According to r²SCAN molecular dynamics, a primary B recoil in BN (boron nitride) (hexagonal BN structure, atom with 3 N neighbours, 192 atoms at 0 K, lattice from r2SCAN+rVV10, recoil direction [1 -0.49 -0.51 -0.02] (31° from a bond), passing 0.1 Å from the B atom 2.5 Å along the path, one run with a 67.5 eV recoil) has an E_pot(t = 2.28 fs) − E_pot(perfect crystal) of 16.65 eV, an E_pot(t = 2.97 fs) − E_pot(perfect crystal) of 19.05 eV, an E_pot(t = 4.51 fs) − E_pot(perfect crystal) of 15.83 eV, an E_pot(t = 7.01 fs) − E_pot(perfect crystal) of 29.54 eV, an E_pot(t = 10.26 fs) − E_pot(perfect crystal) of 29.51 eV and an E_pot(t = 15.11 fs) − E_pot(perfect crystal) of 35.93 eV.